First-principles data

MgCoB<sub>4</sub> (Cmmm) / LDA / formation energy -0.27 eV/atom
HgO (P6<sub>3</sub>/mmc) / r²SCAN+D4 / formation energy -0.27 eV/atom; vs measured: HgO (red, Pnma): formation enthalpy = -90.79 kJ/mol (single crystal, 298.15 K)
ScCoB<sub>4</sub> (Cmmm) / r2SCAN / formation energy -0.65 eV/atom
NaCa3Ni4H12 (Im-3m) / r2SCAN / formation energy -0.46 eV/atom
KLaNi<sub>4</sub>P<sub>4</sub> (P4/nmm) / r2SCAN / formation energy -0.80 eV/atom
CaAuTiNbO<sub>6</sub> (R3) / r2SCAN / formation energy -2.57 eV/atom
ZrPd<sub>2</sub>Be<sub>3</sub> (P6/mmm) / r²SCAN+rVV10 / formation energy -0.48 eV/atom
Pd7Au2O10 (I41) / r2SCAN / formation energy -0.46 eV/atom
Ba<sub>3</sub>Nb<sub>4</sub>O<sub>12</sub> (Im-3m) / r2SCAN / formation energy -3.11 eV/atom
GeSiF<sub>6</sub> (C2/c) / r²SCAN+rVV10 / formation energy -2.94 eV/atom
Ti2CN (R-3m) / r2SCAN / formation energy -1.50 eV/atom
ZnSc<sub>7</sub>N<sub>8</sub> (Fm-3m) / r2SCAN / formation energy -1.80 eV/atom
RbKSi<sub>6</sub>As<sub>6</sub> (Cm) / r²SCAN+rVV10 / formation energy -0.30 eV/atom
Sb2OSeS (P-1) / HSE06+D3 / formation energy -0.62 eV/atom
YGeTe<sub>3</sub> (Cmc2<sub>1</sub>) / r²SCAN+rVV10 / formation energy -0.87 eV/atom
CdSnSb<sub>2</sub> (I-42d) / r²SCAN+rVV10 / formation energy -0.05 eV/atom
In<sub>2</sub>Se<sub>3</sub> (P6<sub>3</sub>mc) / optB86b-vdW / formation energy -0.49 eV/atom; vs measured: In2Se3 (phase not stated): formation enthalpy = -326.4 kJ/mol (298.15 K)
Zr<sub>5</sub>ReOs<sub>4</sub> (P4/m) / r2SCAN / formation energy -0.57 eV/atom
T2-MgAl<sub>2</sub>C<sub>2</sub> / r2SCAN / formation energy -0.19 eV/atom
Ba<sub>2</sub>HfTe<sub>2</sub>Se<sub>2</sub> (Pbam) / r²SCAN+rVV10 / formation energy -1.83 eV/atom
YReBeB3 (Pbam) / r2SCAN / formation energy -0.52 eV/atom
MgBeH<sub>4</sub> (I4<sub>1</sub>/amd) / r²SCAN+rVV10 / formation energy -0.18 eV/atom
Be2AsN3 (Imm2) / r2SCAN / formation energy -0.68 eV/atom
BiIn<sub>2</sub>S<sub>4</sub> (Imma) / r²SCAN+rVV10 / formation energy -0.55 eV/atom
Mg(OH)Br (P3m1) / HSE06+D3 / formation energy -1.76 eV/atom
LiAgBeSiTe<sub>4</sub> (I-4) / r²SCAN+rVV10 / formation energy -0.38 eV/atom
theta-Al<sub>2</sub>O<sub>3</sub> / HSE06 / formation energy -3.13 eV/atom; vs measured: Al2O3 (α (corundum), R-3c): formation enthalpy = -1669.8 kJ/mol (298 K)
LaMnAsO<sub>6</sub> (P312) / r2SCAN / formation energy -2.38 eV/atom
Ra<sub>2</sub>AuP (Fm-3m) / r²SCAN+rVV10 / formation energy -0.94 eV/atom
ScW<sub>2</sub>B<sub>4</sub> (Immm) / r2SCAN / formation energy -0.66 eV/atom
Sc<sub>2</sub>O (Fd-3m) / PBEsol / formation energy -2.04 eV/atom
Hf<sub>2</sub>TiS<sub>6</sub> (C2/m) / rev-vdW-DF2 / formation energy -1.55 eV/atom